Simulation summary

* Sr$_{2}$HfSnO$_{6}$ (strontium hafnium tin oxide) in I4/m, +1% [110] uniaxial strain: DFT-LDA lowest optical phonon at the zone centre (negative if imaginary) -87.18 cm⁻¹
* tin diselenide, 2D slab: DFT (PBEsol) mean distance to the nearest neighbour 2.707 Å, height between the outermost atoms 3.174 Å, lattice constant a 3.797 Å, mean distance from the Sn site to its 6 nearest neighbours 2.707 Å